DFT results

When V3Rh2Pt3 (space group Immm) is calculated with r2SCAN, the theoretical band gap with SOC is 0.00 eV.